## amorphous InGaZnO4 of low density (4.75 g/cm³), O atom (bonded to 2 In, 1 Ga and 1 Zn; 3.04 Å from the defect) at interstitial H (charge -1; as H on metal; nearest metals Ga at 1.7 Å, In at 2.0 Å, In at 2.4 Å, In at 3.2 Å and Ga at 3.4 Å)
r²SCAN results
remark: such values missed their lab check; a learned potential made the glass; usually not the lowest form at this charge; the sign means little, as η is near 1
¹⁷O quadrupolar coupling constant C_Q: -2.70 MHz
quadrupole asymmetry parameter η: 0.91